BiSSbTe2 [C2/m], atomically thin sheet, layer number N = 1 by PBE+D3(BJ) => cleavage energy 0.42 J m⁻²